Simulation summary

Crystal  Symmetry  Theory  Remark  Result
NaSbSSe  R3m, rhombohedral  LMBJ  -  hole eff. mass (directional harmonic avg.) 0.883 m₀
rubidium thallium tantalum selenide (Rb2TlTaSe4)  I-42m, tetragonal  r²SCAN+D3(BJ)-ATM  -  hole eff. mass (directional harmonic avg.) 1.010 m₀
copper scandium chloride (CuScCl4)  I-4, tetragonal  vdW-DF3-opt2  doubtful  hole eff. mass (directional harmonic avg.) 4.933 m₀
HgBeSi2P4  I-4, tetragonal  r²SCAN  -  hole eff. mass (directional harmonic avg.) 0.292 m₀
Ba4AsBr2Cl3  Imm2, orthorhombic  AM05  -  hole eff. mass (directional harmonic avg.) 0.784 m₀; highest zone-center phonon frequency of the computed cell 164.1 cm^-1
hafnium titanium tin carbide (HfTi2SnC4)  P3m1, trigonal  HSE  doubtful  hole eff. mass (directional harmonic avg.) 0.731 m₀
Ba3MgC4N8  R-3m  r²SCAN  -  hole eff. mass (directional harmonic avg.) 1.141 m₀
cesium thallium indium iodide (CsTlIn2I4)  P2/m, monoclinic  mTASK  doubtful  hole eff. mass (directional harmonic avg.) 1.432 m₀
SnGe4Se2Te3  Cm, monoclinic  BLYP  doubtful: the gap is so narrow that the bands may be inverted  hole eff. mass (directional harmonic avg.) 0.105 m₀
Ca3SnSe4  Cmmm  LDA  -  hole eff. mass (directional harmonic avg.) 0.710 m₀
calcium scandium tantalum oxide (Ca2ScTaO6)  P4/mmm, tetragonal  LDA  doubtful  hole eff. mass (directional harmonic avg.) 0.735 m₀
potassium cadmium thallium chloride (KCdTlCl6)  P312, trigonal  r²SCAN  doubtful: two programs disagree under PBEsol  hole eff. mass (directional harmonic avg.) 3.849 m₀
potassium osmium fluoride (KOsF6)  R-3m, rhombohedral  GGA-PBEsol  doubtful  hole eff. mass (directional harmonic avg.) 6.357 m₀
Ca3Zr2TiN6  C2/m  GGA-PBEsol  doubtful: the gap is so narrow that the bands may be inverted  hole eff. mass (directional harmonic avg.) 0.378 m₀
rubidium magnesium antimonide (RbMg4Sb3)  R-3m, rhombohedral  GGA-PBEsol  -  hole eff. mass (directional harmonic avg.) 0.253 m₀; Hill shear modulus 18.68 GPa; aggregate Young's modulus Y (VRH) 46.28 GPa; second-order elastic constant C11 63.59 GPa; second-order elastic constant C12 24.46 GPa
ScHfSbO6  P312  r²SCAN  doubtful  hole eff. mass (directional harmonic avg.) 1.434 m₀
Pb2Cs2I5Br  Amm2, orthorhombic  AM05  -  hole eff. mass (directional harmonic avg.) 0.207 m₀
calcium sulfide (CaS3)  Aea2, orthorhombic  HSE  -  hole eff. mass (directional harmonic avg.) 0.709 m₀
strontium gallium selenide (SrGa4Se7)  C2/c, monoclinic  r²SCAN+D4  doubtful  hole eff. mass (directional harmonic avg.) 1.148 m₀
sodium hafnium oxide (Na2Hf2O5)  C2/m, monoclinic  GGA-PBEsol  doubtful  hole eff. mass (directional harmonic avg.) 3.531 m₀
Ga3In3P4As2  P3m1, trigonal  r²SCAN-L  -  hole eff. mass (directional harmonic avg.) 0.179 m₀
YTlPbI6  P312  BLYP  doubtful  hole eff. mass (directional harmonic avg.) 2.006 m₀
CdBaOPo  P63mc, hexagonal  r²SCAN  -  hole eff. mass (directional harmonic avg.) 0.260 m₀
Cd3Mg2Se2Te3  Imm2, orthorhombic  TASK  -  hole eff. mass (directional harmonic avg.) 0.461 m₀
cesium rubidium gold arsenide (Cs3RbAu2As2)  Pm, monoclinic  PBEsol+D3(BJ)  -  hole eff. mass (directional harmonic avg.) 1.127 m₀
Ba4SbI2Cl3  Cm, monoclinic  r²SCAN  -  hole eff. mass (directional harmonic avg.) 0.731 m₀; highest zone-center phonon frequency of the computed cell 151.2 cm^-1
strontium magnesium titanium oxide (SrMgTi2O6)  Fm-3m, cubic  GGA-PBEsol  doubtful  hole eff. mass (directional harmonic avg.) 1.246 m₀
NiCdC2O6  R-3, rhombohedral  GGA-PBEsol  doubtful  hole eff. mass (directional harmonic avg.) 2.137 m₀
PbHgS2  P3m1  r²SCAN  doubtful  hole eff. mass (directional harmonic avg.) 0.354 m₀
strontium magnesium selenide (SrMgSe2)  R3m, rhombohedral  LDA  -  hole eff. mass (directional harmonic avg.) 0.322 m₀
lead bismuth niobium oxide (Pb2BiNbO6)  C2/m, monoclinic  r²SCAN  -  hole eff. mass (directional harmonic avg.) 0.492 m₀
InAl3AsSb3  Cm, monoclinic  EV93  -  hole eff. mass (directional harmonic avg.) 0.188 m₀